DFT results

Calculations on Mg<sub>3</sub>ZrCu<sub>4</sub> [R-3m] with r²SCAN yield a width of the hyperbolic frequency range of 0.00 eV and an average interband contribution to Im(ε) in the 800–2500 nm range of 47.